Computed values

[transition-state theory on RPBE//r2SCAN+rVV10] α-cristobalite SiO2(101) surface with 4.9 single silanol groups/nm², reaction O-As(NMe2)2* + H2O → O-As(NMe2)(OH)* + HNMe2 (co-reactant's ligand exchange; following O-H* + As(NMe2)3 → O-As(NMe2)2* + HNMe2; the grafted As is bonded to one O of the surface), 1.63 nm² surface cell (remark: r2SCAN+rVV10 missed its lab check on barriers): log10 of the barrier-crossing rate in s⁻¹ per vacant site from the gas phase at 100 °C and 1 Torr = -11.9, log10 of the barrier-crossing rate in s⁻¹ per vacant site from the gas phase at 200 °C and 1 Torr = -9.0, log10 of the barrier-crossing rate in s⁻¹ per vacant site from the gas phase at 300 °C and 1 Torr = -7.1, log10 of the barrier-crossing rate in s⁻¹ per vacant site from the gas phase at 400 °C and 1 Torr = -5.7, log10(kf/s⁻¹) at 100 °C starting from the adsorbed pre-reaction complex = -5.2, log10(kf/s⁻¹) at 200 °C starting from the adsorbed pre-reaction complex = -1.5